DFT results

wurtzite AlN [P63mc], Be on Al's site next to Zr on Al's site, charge +1, C1 symmetry | RPBE at r2SCAN's lattice | average distance between the defect Be atom and 3 neighboring N atoms 1.705 Å